{"compound": "(101)-oriented Ti5FeSb2 surface", "space_group": "I4/mcm", "system": "outermost layer Ti, subsurface Sb", "method": "DFT (r2SCAN)", "Δz of surface Ti (positive away from the slab center) [Å]": -0.23}